DFT results

- MgCuZn₂Se₄ (I-42m, no. 121): HISS density of states within about 0.4 eV of the Fermi level 0.461 states/eV per atom
- In₅GaP₂Bi₄ (C2, no. 5), lattice parameters set to In₅GaAs₂Bi₄ values: r2SCAN meta-GGA density of states within about 0.4 eV of the Fermi level 0.082 states/eV per atom
- CaLa₂Pd₃ (P4/mmm, no. 123): DFT (PBEsol) density of states within about 0.4 eV of the Fermi level 0.618 states/eV per atom
- MoV2 (I41/amd): HISS density of states within about 0.4 eV of the Fermi level 0.413 states/eV per atom, highest zone-centre vibration of the computed cell 464.4 cm⁻¹
- Co₆Zn₃Si₂Ge (Cmmm, no. 65), (001) in-plane biaxial strain of +2%: DFT (PBEsol) density of states within about 0.4 eV of the Fermi level 0.573 states/eV per atom, energy relative to the unstrained cell 2.133 meV/atom, mean in-plane stress, positive in tension 2.160 GPa
- La₅Cu (P4/mmm, no. 123): DFT (PBEsol) density of states within about 0.4 eV of the Fermi level 1.351 states/eV per atom, highest zone-centre vibration of the computed cell 115.9 cm⁻¹
- CrRh₂Sn (I4/mmm, no. 139), uniaxial [110] strain of +2%, laterally clamped: r2SCAN meta-GGA density of states within about 0.4 eV of the Fermi level 0.539 states/eV per atom, highest zone-centre vibration of the computed cell 237.7 cm⁻¹, largest spin moment on one atom 3.283 μB, energy relative to the unstrained cell 5.739 meV/atom, uniaxial stress, positive in tension 5.748 GPa
- Li₃MgLa₂Pd₄ (C222, no. 21): DFT (PBEsol) density of states within about 0.4 eV of the Fermi level 0.419 states/eV per atom, shear modulus (Hill average) 19.50 GPa, Young's modulus (Hill average) 52.69 GPa, highest zone-centre vibration of the computed cell 411.8 cm⁻¹, Poisson's ratio (Hill average) 0.351, longitudinal speed of sound in a polycrystal 3.644 km/s